Simulation summary

Na2Cm2Ti3O10 (I4/mmm, #139) was studied in DFT (r2SCAN), where its largest spin magnetic moment in an atom-centered sphere equals 6.56 Bohr magnetons.